crystal, system, theory, remark, result
"Ru(0001), with a quarter layer of O in hcp hollows (2×2)", "surface Ru atom (bonded to 9 Ru, and to 2 C of the adsorbate; 1.1 Å below the adsorbate-free surface's top heavy atom; one of 2 alike) beside reacted PhSH (split into C6H5S (on O and Ru) and H (on Ru)), coverage 0.99 per nm²", PBEsol ΔSCF on r2SCAN+rVV10 geometries, "its lab check passed, but had no case like this; other products may be lower", "core-level Ru 3d5/2 binding energy (from the Fermi level, calibrated to one measured line) 279.67 eV; core-level Ru 3d5/2 binding-energy shift (relative to the substrate's own line) -0.33 eV"
amorphous SiO2 with 4.1 OH per nm², "C atom (in C8H20HfN2; bonded to 3 H and C; one of 4 alike) of the adsorbed product of the step O-H* + O-Hf(NEt2)3* → (O)2Hf(NEt2)2* + HNEt2 (earlier: Hf(NEt2)4 binds at O-H and loses NEt2 as HNEt2), coverage 0.69 per nm²", HSE06 ΔSCF on r2SCAN+rVV10 geometries, "its lab check passed, but had no case like this; one small patch, and a learned potential made the glass; the surface is metastable, as it has a lower form; the product may have lower forms", "core-level C 1s binding energy (from the vacuum level of the adsorbate-free surface, calibrated to one measured line) 289.64 eV"
N2O on Si(100)-(2×1) with each dimer atom capped by a single H, "coverage 0.85 × 10¹⁴ cm⁻², molecular state", RPBE-D3//r2SCAN+rVV10, "not checked against measurements; at best metastable, as a reacted form is lower in r2SCAN+rVV10", adsorption energy (negative if bound) -0.14 eV
clean (110) facet of W, "bis(ethylcyclopentadienyl)ruthenium adsorbed on a full inhibitor layer of trimethoxy(propyl)silane (bound by Si(nPr)(OMe)3 → SiC5H13O2* + CH2O* + ½ H2; 2.0 per nm²), less one molecule per cell,, lateral cell area: 1.48 nm²", r2SCAN+rVV10, not checked against measurements; the reference layer relaxed to a lower form, molecular adsorption energy (negative if bound) -1.87 eV
Σ9 (114)[1-10] symmetric tilt grain boundary in rock-salt TaC, -, DFT (PBEsol), not checked against measurements, work of separation 3.49 J/m²
S impurity at the bcc-Mo Σ11(332)[1-10] STGB, solute coverage of one atom per 0.93 nm², r2SCAN meta-GGA, not checked against measurements, free-surface segregation energy from a substitutional site in bulk Mo (negative if bound) (solute left where the cleavage finds it) -4.50 eV
the gas-phase reaction Co(MeCp)(C2H4)2 + H2 → CoH(C2H4)2 + MeCpH, -, transition-state theory on PBE0-D3(BJ), not checked against measurements; the products need a change of spin; a lower saddle may have been missed; oxidative addition wasn't searched, log10 of the rate per molecule in s⁻¹ under 100 Pa of the co-reactant (200 °C) -15.4; log10 of the rate per molecule in s⁻¹ under 100 Pa of the co-reactant (300 °C) -11.8; log10 of the rate per molecule in s⁻¹ under 100 Pa of the co-reactant (400 °C) -9.3
Si substituting for one Ni atom at a depth of 0.2 Å in Al/Ni-terminated NiAl(110), -, BEEF-vdW on rescaled rev-vdW-DF2 geometries, the same calculation in rev-vdW-DF2 missed its lab check on pure metals, "substitution energy (Si taken from solid Si, Ni returned to ferromagnetic solid Ni) 0.87 eV; segregation energy (from the like site 4.2 Å deep, negative if this site is favored) -1.25 eV"
Ga2O3 in the amorphous state, "O atom (neighbours Ga at 1.82 Å (which has 4 O), Ga at 1.92 Å (5 O), Ga at 1.98 Å (4 O); 2.71 Å from the defect) at an O vacancy holding one H (charge +1; as H on metal; the missing O was bonded to 3 Ga; nearest metals Ga at 1.8 Å, Ga at 2.0 Å, Ga at 2.9 Å, Ga at 3.0 Å and Ga at 3.4 Å)", HSE06 ΔSCF on r2SCAN geometries, "not checked against measurements; a learned potential made the glass; without the cell's charged background, about 0.2 eV higher per unit of positive charge", core-level O 1s binding-energy shift (relative to its element's mean in the defect-free film) 0.13 eV
wurtzite Al0.75Sc0.25N with Si on 8.33% of the cation sites and C on 8.33% of the anion sites, "zero external stress, random alloy modelled by one Al32Sc12Si4C4N44 SQS", r2SCAN meta-GGA, the same calculation in r2SCAN+rVV10 missed its lab check, electromechanical coupling kt² 16.3 %
clean (111) facet of Cu, "reaction SiMe3(NHSiMe3) → hmds* + H* (by N-H scission; SiMe3(NHSiMe3) = hexamethyldisilazane), lateral cell area: 0.88 nm²", r2SCAN+rVV10, crowded by its periodic images, Bader charge of the reacting N atom at the transition state -1.99 e; Bader charge of the reacting H atom at the transition state -0.03 e
gas-phase dissociative ionization e⁻ + GaMe(Me-amd) → GaMe⁺ + Me-amd + 2 e⁻, "Me-amd: N,N'-dimethylacetamidinato", PBE0-D3(BJ)//ωB97X-D3(BJ), not checked against measurements, thermochemical threshold energy at 0 K 10.00 eV